With PBEsol, we obtain for the band of the wag of CH2 bonded to two C (mixed with the bend of CH bonded to two C and Ru; the higher in wavenumber of 2 such; one mode per cell) at the reacting site after the step Ru(chd)(CO)3 → Ru(chd)(CO)2* + CO (chd = 1,3-cyclohexadiene) on SiO2(101) (α-cristobalite, 4.9 single silanols/nm²) (cell area 1.6 nm²) (remark: not checked against measurements; the product may have lower forms) an infrared intensity I⊥ (per cell, field perpendicular to the surface plane) of 0.0 km/mol.